DFT results

Task: estimate the PBEsol ΔSCF on r²SCAN+rVV10 geometries result for a Cl atom (in CH3AlClO3; bonded to Al; accepting an H bond from O) of the adsorbed product of the step O-AlMeCl* + O3 → O-AlCl(OOOMe)* (earlier: AlMe2Cl monomer binds at O-H and loses Me as CH4) on hydroxylated α-Al2O3(0001) surface with 15.3 bridging OH groups per nm² (at a coverage of 0.73/nm²) (remark: not checked against measurements; the product may have lower forms).
Answer: Cl 2p3/2 CLS relative to Cl bonded to Al in gas-phase dimethylaluminium chloride -2.86 eV

Q: What does r²SCAN ΔSCF on r²SCAN+rVV10 geometries give for a Cl atom (bonded to Ti, and to Hf of the surface; one of 2 alike) of intact adsorbed TiCl4 on fluorinated monoclinic HfO2(001) with 7.6 × 10¹⁴ bridging F atoms/cm² (at a coverage of 0.95/nm²) (remark: not checked against measurements; one of several forms of this termination; the surface is metastable, as it has a lower form)?
A: The chemical shift ΔEb of the chlorine 2p3/2 binding energy relative to chlorine bonded to titanium in TiCl4 vapour is -1.44 eV, the initial-state component of the Cl 2p3/2 binding energy shift with respect to Cl bound to Ti in gaseous TiCl4 is -0.33 eV and the core-hole screening part of the Cl 2p3/2 CLS relative to Cl bonded to Ti in an isolated TiCl4 molecule is -1.11 eV.

Q: What does HSE06 ΔSCF on r²SCAN+rVV10 geometries give for a Cl atom (in Cl3Zr; bonded to Zr, and to Ga of the surface; one of 2 alike) of reacted ZrCl4 (split into Cl3Zr (on Ga and O) and Cl (on Ga)) on bare β-Ga2O3(010) (coverage 0.73 per nm²) (remark: not checked against measurements; the surface is metastable, as it has a lower form; other products may be lower)?
A: The chemical shift ΔEb of the chlorine 2p3/2 binding energy relative to chlorine bonded to zirconium in ZrCl4 vapour is -1.35 eV.

Q: What does HSE06 ΔSCF on r²SCAN+rVV10 geometries give for a Cl atom (no bond to the surface; accepting 5 H bonds from N) of reacted HCl (split into Cl (with no bond to the surface) and H (on N)) on GaN(10-10) surface with every topmost Ga capped by one NH2 and every topmost N by one H (at a coverage of 1.01/nm²) (remark: not checked against measurements; other products may be lower)?
A: The chemical shift ΔEb of the chlorine 2p3/2 binding energy relative to chlorine bonded to hydrogen in HCl vapour is -6.05 eV.

Task: estimate the r²SCAN ΔSCF on r²SCAN+rVV10 geometries result for a Cl atom (no bond to the surface; accepting 3 H bonds from O) of reacted SiMe3Cl (split into C3H9Si (on O) and Cl (with no bond to the surface)) on amorphous Ta2O5 with 4.7 OH per nm² (coverage 0.79 per nm²) (remark: not checked against measurements; one small patch, and a learned potential made the glass; the surface is metastable, as it has a lower form; other products may be lower).
Answer: shift in chlorine 2p3/2 binding energy from that of chlorine bonded to silicon in trimethylchlorosilane (TMCS) vapor -3.29 eV, initial-state part of the Cl 2p3/2 shift (relative to Cl bonded to Si in gaseous SiMe3Cl) -1.97 eV and final-state (screening) part of the Cl 2p3/2 shift (relative to Cl bonded to Si in gaseous SiMe3Cl) -1.32 eV

Q: What does r²SCAN ΔSCF on r²SCAN+rVV10 geometries give for a Cl atom (in Cl4Ta; bonded to Ta, and to Si of the surface) of reacted TaCl5 (split into Cl4Ta (on Si) and Cl (on Si)) on bare Si(100) in the p(2×2) buckled-dimer reconstruction (at a coverage of 0.85/nm²) (remark: not checked against measurements; other products may be lower)?
A: The Cl 2p3/2 core-level shift vs. the mean of the 5 Cl atoms bonded to Ta in gas-phase TaCl5 is -1.32 eV, the initial-state effect on the chlorine 2p3/2 binding-energy shift with respect to Cl bound to Ta in gas-phase TaCl5, an average over 5 such atoms is 0.58 eV and the ΔEFS(Cl 2p3/2) relative to the mean over 5 Cl atoms bonded to Ta in gaseous TaCl5 is -1.90 eV.